Calculations on vanadium (V, which isn't a vacancy) on Ti's site in rutile TiO2 (P42/mnm) with r²SCAN yield a QTAIM charge of the V atom with the defect in the +1 charge state of 2.38 e, a QTAIM charge of the V atom with the defect in the 0 charge state of 2.22 e, a QTAIM charge of the V atom with the defect in the -1 charge state of 2.01 e and a QTAIM charge of the V atom with the defect in the -2 charge state of 1.87 e. With r²SCAN, we obtain for substitutional vanadium on the La site in hexagonal lanthanum oxide a QTAIM charge of the V atom with the defect in the +2 charge state of 2.25 e, a QTAIM charge of the V atom with the defect in the +1 charge state of 2.07 e, a QTAIM charge of the V atom with the defect in the 0 charge state of 1.82 e, a QTAIM charge of the V atom with the defect in the -1 charge state of 1.42 e, a QTAIM charge of the V atom with the defect in the -2 charge state of 1.04 e and a QTAIM charge of the V atom with the defect in the -4 charge state of 0.60 e. Calculations on substitutional vanadium on the Ga site in GaAs (gallium arsenide) with r²SCAN yield a QTAIM charge of the V atom with the defect in the 0 charge state of 1.23 e and a QTAIM charge of the V atom with the defect in the -1 charge state of 1.10 e. Calculations on substitutional vanadium on the In site in InAs (indium arsenide) with r2SCAN+rVV10 yield a QTAIM charge of the V atom with the defect in the 0 charge state of 1.24 e.